fivefold-coordinated site on the α-AlF₃ (01-12) surface, ligand transfer F* + SiHCl(CH3)2 → Cl* + SiHF(CH3)2, which hands Cl to a top Al atom (originally bonded to 5 F), 1.92 nm² surface cell
functional: ωB97M-V//r²SCAN+rVV10
remark: not checked against measurements
E(most strongly bound state found) − E(separated reactants): -1.74 eV